{"formula": "cubic ScPd2Li", "sg": "Fm-3m", "case": "with the lattice vectors of ScPd2Pb", "xc": "HSE06", "calculated bandgap [eV]": 0.00}